Simulation summary

ThPt₂B₂C(1 0 0) surface (space group No. 139), 3.8 Å film; PBEsol; D(E) averaged from about 0.2 eV below to about 0.2 eV above E_F: 0.488 states/eV per atom
BaRh₃Ge₂ (space group No. 191), La-on-Ba substitution, 1 in 6; PBEsol; D(E) averaged from about 0.4 eV below to about 0.4 eV above E_F: 0.356 states/eV per atom
Li3Al2GaO6 (space group Cm); r2SCAN+D3(BJ) (remark: doubtful); directional harmonic mean hole mass ⟨1/m_h*⟩⁻¹: 1.548 m_e
TaPd6Al (space group P4/mmm), In substituting for Pd (next to 4 Al and 8 Pd), 1 in 24; r2SCAN; D(E) averaged from about 0.4 eV below to about 0.4 eV above E_F: 0.442 states/eV per atom
PdAu₈(1 1 0) surface (space group No. 139), 12.2 Å film; r2SCAN; surface energy: 1.05 J/m²
Cs2NaVO4 (space group P21/m), (010) surface, 12.3 Å film; PBEsol; surface energy: 0.32 J/m²
NbWMo₂C₂ (space group No. 4), neutral vacancy on the Mo sublattice (site 1 of 2), 24-atom cell; HISS; D(E) averaged from about 0.4 eV below to about 0.4 eV above E_F: 0.361 states/eV per atom
Ni₅InTe (space group No. 123), neutral vacancy on the In sublattice, 28-atom cell, from the pure elements; PET-OMAD-S (machine-learned potential); formation enthalpy: 2.77 eV
GeGaSbSe (space group No. 156), two-dimensional (2D) nanosheet, 1 layer; r2SCAN+D3(BJ) (remark: doubtful); E_vac − E_VBM: 5.06 eV
AgMnSe2 (space group P-3m1), (10-10) surface, 6.5 Å film; PBEsol; surface energy: 0.39 J/m²
VIr₃ (space group No. 221), Cu-on-vanadium substitution, 1 in 8; r2SCAN (remark: doubtful); substitution energy: 2.45 eV
α′-Ag₃In (space group No. 221); PBEsol; D(E) averaged from about 0.2 eV below to about 0.2 eV above E_F: 0.293 states/eV per atom; average Fermi velocity: 12.28 10⁵ m/s
A-site-ordered perovskite SrFe₄Cu₃O₁₂, neutral Fe antisite on the Cu site, 40-atom cell; r2SCAN+rVV10 (remark: doubtful); D(E) averaged from about 0.4 eV below to about 0.4 eV above E_F: 0.245 states/eV per atom; spin polarisation near the Fermi level: 16.44 %; cell spin magnetic moment: 32.86 Bohr magnetons; largest local spin magnetic moment μ_spin: 3.893 Bohr magnetons
sodium hexafluoroferrate(III) (space group No. 14), Mn-on-Fe substitution, 1 in 4; LDA+U (remark: doubtful); theoretical widest band gap in the vicinity of the Fermi level: 1.859 eV
Ca2RuSi2 (space group C2/m); HSE06; D(E) averaged from about 0.2 eV below to about 0.2 eV above E_F: 0.380 states/eV per atom
Rb₂MgI₄ (space group No. 139); PET-OMAD-S (machine-learned potential); elastic stiffness c44: 2.62 GPa; Γ-point frequency of the computational cell's topmost phonon branch: 185.7 1/cm; Poisson's ratio (Voigt–Reuss–Hill average): 0.328; isotropic aggregate V_P: 2.269 km/s; v_t (polycrystal): 1.149 km/s; Θ_D (elastic): 110.0 K
Mg2Au4CuSn (space group R-3m), (10-10) surface, 5.3 Å film; r2SCAN (remark: doubtful); D(E) averaged from about 0.2 eV below to about 0.2 eV above E_F: 0.337 states/eV per atom
AgCd2GaS4 (space group Pmn21), C substituting for S (site 1 of 3), 1 in 16; r2SCAN; cell spin magnetic moment: 2 Bohr magnetons
Ni₆TiGe₄ (space group No. 187); LDA; D(E) averaged from about 0.4 eV below to about 0.4 eV above E_F: 0.599 states/eV per atom
Co₃Pt₁₃ (space group No. 38), neutral Pt antisite on the Co site (next to 2 Co and 10 Pt), 32-atom cell; r2SCAN; average displacement of first-nearest-neighbor atoms away from the defect site: 0.052 Å; maximum atomic displacement in the host lattice: 0.103 Å
Sr₃Mg₉Zn₂ (space group No. 71), neutral Mg antisite on the Zn site, 42-atom cell; r2SCAN+D3(BJ)+SOC; D(E) averaged from about 0.4 eV below to about 0.4 eV above E_F: 0.548 states/eV per atom
TiAlN₂(112̄0) surface (space group No. 166), 4.3 Å film; r2SCAN; work function Φ: 3.55 eV
VIr₂Al₈(0 0 1) surface (space group No. 71), 5.5 Å film; r2SCAN; work function Φ: 4.53 eV
V₃Mo₂Rh(1 1 0) surface (space group No. 123), 4.3 Å film; PBEsol; work function Φ: 4.62 eV
carbon (space group No. 227), substitutional Se dopant, 1 in 54; PBEsol (remark: doubtful); cell spin magnetic moment: 0.215 Bohr magnetons; largest local spin magnetic moment μ_spin: 0.028 Bohr magnetons
IrInO₄ (space group No. 14); r2SCAN; shortest nearest-neighbor distance: 1.932 Å
Hf2SnS5Se (space group P3m1), Br substituting for Se, 1 in 4; rev-vdW-DF2 (remark: doubtful); cell spin magnetic moment: 0.240 Bohr magnetons; largest local spin magnetic moment μ_spin: 0.036 Bohr magnetons
rutile germania, Rh-on-Ge substitution, 1 in 8; TASK; cell spin magnetic moment: 1 Bohr magnetons
Ag₂ZnSnS₃Te (space group No. 1), As-on-S substitution (site 2 of 2), 1 in 15; mBEEF (remark: doubtful: it includes the strain energy of another functional's geometry); substitution energy: 1.39 eV
MgZr₃Ti₂ (space group No. 123), Mn-on-Mg substitution, 1 in 4; r2SCAN+rVV10; substitution energy: 0.45 eV
Hf3TiPd2 (space group P4mm), (110) surface, 9.1 Å film; HSE06; work function Φ: 3.82 eV
MgSc₂Hf (space group No. 123), neutral Hf antisite on the Mg site, 48-atom cell; r2SCAN; average displacement of first-nearest-neighbor atoms away from the defect site: -0.035 Å; maximum atomic displacement in the host lattice: 0.039 Å